DFT results

[RPBE] cubic Hf3N4 (space group I-43d): isotropic shear modulus = 95.2 GPa, isotropic Young's modulus = 242 GPa, isotropic Poisson's ratio = 0.270, elastic constant C11 = 327 GPa, elastic constant C12 = 98.8 GPa, elastic constant C13 = 98.8 GPa